MgPSe3 (R-3) by rVV10 (remark: doubtful: two programs disagree under rVV10) → average electron effective mass 0.58 m₀
Ba2Pt3Zn6 (P-62m) by HISS → calculated E_g 0.00 eV
Cs3PtO4(100) surface (I4/mmm), 6.7 Å film by r2SCAN meta-GGA → surface formation energy 0.39 J/m2
FeIr2(11-20) surface (P-3m1), 5.3 Å film by HSE06 hybrid DFT → electronic DOS in a window of about ±0.2 eV centered on the Fermi energy 0.567 states/eV per atom, spin polarization near E_F 4.82 %, largest atomic spin magnetic moment 3.602 μB
Mn3Co4Ga(100) surface (I4/mmm), 6.0 Å film by HSEsol → net magnetization 2.26 Bohr magnetons per atom
Mo3MnAl2C2(11-20) surface (P3m1), 5.9 Å film by r2SCAN meta-GGA (remark: doubtful) → work function φ 4.06 eV
Al5P3As2(100) surface (C2), 4.4 Å film by HSE06 hybrid DFT (remark: doubtful: it includes the strain energy of another functional's geometry) → surface formation energy 1.35 J/m2
bridgmanite (MgSiO3) (Pnma), tungsten on the magnesium site, 1 in 8 by HSE06 hybrid DFT → cell parameter a 4.987 angstrom, b lattice parameter 6.997 angstrom, c lattice constant 4.849 angstrom, change in cell volume per atom 4.665 %
Fe2CoSn (F-43m), neutral Co-on-Sn antisite, 32-atom cell, from the pure elements by r2SCAN meta-GGA → E_form -0.62 eV
BaSrCa2Sb2O(100) surface (I4mm), 4.8 Å film by DFT (PBEsol) → E_vac − E_VBM 2.45 eV
LaAuZnAs2(11-20) surface (P3m1), 8.6 Å film by vdW-DF3-opt1 → E_vac − E_VBM 4.06 eV
CoNi2Zn (I4/mmm), (100) surface, 3.5 Å film by DFT (PBEsol) → electronic DOS in a window of about ±0.2 eV centered on the Fermi energy 1.412 states/eV per atom, spin polarization near E_F -66.35 %, largest atomic spin magnetic moment 1.682 μB
WCrMn4 (F-43m), neutral antisite tungsten on the manganese sublattice, 24-atom cell by r2SCAN meta-GGA (remark: doubtful) → mean outward NN displacement Δr around the defect 0.071 angstrom, maximum host-atom displacement Δr_max 0.079 angstrom
SrScAgSSe2(110) surface (Cmcm), 11.5 Å film by DFT-LDA → E_vac − E_CBM 3.85 eV
Sr2Fe2OSe2F2(100) surface (I4/mmm), 6.0 Å film by DFT (PBEsol) → net magnetization 0.75 Bohr magnetons per atom
Co2Cu5Al (R-3m), nickel on the cobalt site, 25% Ni by r2SCAN meta-GGA → electronic DOS in a window of about ±0.4 eV centered on the Fermi energy 0.486 states/eV per atom, spin polarization near E_F -33.24 %, net magnetic moment of the simulation cell (spin only) 5.811 μB, largest atomic spin magnetic moment 1.971 μB
SrZn2InGa(100) surface (Imm2), 8.7 Å film by r2SCAN+D4 (remark: doubtful: the cell isn't fully relaxed) → surface formation energy 1.00 J/m2
Ba6Mg2In(100) surface (Fmmm), 9.1 Å film by r2SCAN meta-GGA → work function φ 2.50 eV
Pd3Au2AgSn6(100) surface (C2/m), 19.8 Å film by DFT (PBEsol) → surface formation energy 1.01 J/m2
TaRu5 (C2/c) by r2SCAN+SOC → electronic DOS in a window of about ±0.4 eV centered on the Fermi energy 0.949 states/eV per atom
Pt2Si (I4/mmm), Ga substituting for Pt, 3.12% Ga by r2SCAN meta-GGA → electronic DOS in a window of about ±0.4 eV centered on the Fermi energy 0.296 states/eV per atom
La5Si3O (Fmmm) by r2SCAN meta-GGA → cell parameter a 11.50 angstrom, b lattice parameter 11.50 angstrom, c lattice constant 14.26 angstrom
PdAuSnSb, (11-20) film, about 8 Å thick by DFT (PBEsol) → work function φ 4.65 eV
Ca3PdZn8(100) surface (C2/m), 8.7 Å film by r2SCAN meta-GGA → work function φ 3.46 eV
HfTi3Mn2(101) surface (P4/mmm), 8.6 Å film by r2SCAN meta-GGA (remark: doubtful) → net magnetization 0.22 Bohr magnetons per atom
In8P3As4Sb (R3m), neutral P vacancy (site 1 of 3), 48-atom cell by HSE06 hybrid DFT → calculated electronic gap between occupied and empty levels 0.000 eV
Hf2Nb2Zn (I4/mmm) by MS-B86bl (remark: doubtful: it includes the strain energy of another functional's geometry) → heat of formation -0.11 eV per atom
Zr4O4TeS3 (I4mm) by MACE-MPA-0+D3(BJ) (machine-learned potential) → modulus of rigidity (Hill average) 50.40 GPa, modulus of elasticity (Hill average) 125.0 GPa, highest zone-center phonon frequency of the computed cell 639.9 cm⁻¹, Poisson's ratio (Hill) 0.240
Ba3Sr3BiSb2Cl3 (Cm) by r2SCAN meta-GGA → calculated E_g 1.24 eV
Pt2Ni2Cu5Al(100) surface (C2), 8.4 Å film by DFT (PBEsol) → work function φ 5.07 eV
InGa3N4 (Pmm2), C substituting for N (next to 2 Ga and 2 In), 1 in 16 by r2SCAN meta-GGA → net magnetic moment of the simulation cell (spin only) 1 μB, largest atomic spin magnetic moment 0.410 μB
NaAlI4 (I-4) by PBEsol+D3(BJ) → hole effective mass (harmonic mean over directions) 2.230 m₀